compound & case & functional & remark & shortest bond from adsorbate O to surface Zn [Å] & largest change in O-O bond length on adsorption [Å] \\
\hline
O3 adsorbed on fluorinated wurtzite ZnO(10-10), with 11.9 F per nm² & coverage 0.75 per nm², intact & r2SCAN+rVV10 & the surface is metastable, as it has a lower form & 2.41 & 0.023 \\